Calculated properties

At the r²SCAN+U level, SrBiCoSbO$_{6}$ (Pc, No. 7) shows an energy above competing phases of 18 meV/atom. At the r²SCAN+rVV10 level, Ag3GaSnO5 (P-1) shows an energy above competing phases of 32 meV/atom. According to r²SCAN+rVV10, BiSbSe4 (C2/m) has an energy above competing phases of 37 meV/atom. According to r²SCAN+rVV10, CuMgCrTe$_{3}$ (P3m1, No. 156) has an energy above competing phases of 82 meV/atom. At the DFT (r2SCAN) level, LaYO3 (Cm) shows an energy above competing phases of 39 meV/atom and a cohesive energy of 7.05 eV/atom. According to r²SCAN+rVV10, Ta$_{2}$Ni$_{4}$Ir$_{3}$Se (Immm, No. 71) has an energy above competing phases of 23 meV/atom and a states at Fermi level of 0.35 per eV per atom. According to DFT (r2SCAN), YNiRuIrPdZn (Cm) has an energy above competing phases of 75 meV/atom, a cohesive energy of 5.10 eV/atom and a states at Fermi level of 0.58 per eV per atom. At the DFT (r2SCAN) level, RuIrO$_{3}$ (Pm, No. 6) shows an energy above competing phases of 70 meV/atom, a cohesive energy of 5.33 eV/atom and a states at Fermi level of 0.48 per eV per atom.